Calculated properties

With RPBE//r2SCAN+rVV10, we obtain for the reaction H2(g) + F* → H* + HF(g) (exchange with a surface group; the two bonds swap partners) at a surface Si atom on Si(111) surface covered with adsorbed fluorine (slab model with a 1.15 nm² lateral cell) (remark: not checked against measurements) an E_ads before reaction (negative = bound) of 0.01 eV, a reaction energy after desorption of the gaseous product, relative to the separated reactants of 0.73 eV, a pre-desorption reaction energy, from separated reactants to adsorbed products of 0.78 eV and a ΔE_des of the gaseous product of -0.05 eV.
Calculations on the etch step (*O)SiCl3 + HF(g) → *OH + SiCl3F(g) (HF breaking the last Si-O back bond; once the site has reacted with 2 HCl) on amorphous SiO2 with a surface OH density of 4.1 nm⁻² (Si site with initial bond lengths Si-O 1.61 Å and Si-Cl 2.01, 2.03, 2.04 Å, breaking the 1.61 Å bond, 1.45 nm² cell) with HSE06-D3(BJ)//r2SCAN+rVV10 (remark: not checked against measurements; one patch of a glass that a learned potential made; one site of one small amorphous model; the surface is metastable, as it has a lower form) yield an adsorption energy E_ads before reaction (negative = exothermic) of -0.61 eV, a relative energy of the separated products (separated reactants = 0) of 0.01 eV, a reaction energy E_rxn (separated reactants to separated products, best of the sites sampled) of -0.14 eV and an energy change on forming the adsorbed products from the separated reactants of -0.32 eV.